Computed values

We ran PBEsol on HSE06 geometries on the Nb_Sn–Zn_Sn center in rutile SnO2 (charge 0, spin 1/2, about Cs symmetry, nucleus: Sn with 6 O at 2.01 to 2.14 Å, 2.14 Å from the atom with the most spin) (remark: the isotropic part lacks core polarization) and found that its isotropic ¹¹⁹Sn hyperfine coupling constant A_iso is 162 MHz and its A_dip(¹¹⁹Sn) (A∥ = A_iso + 2A_dip) is 3.59 MHz.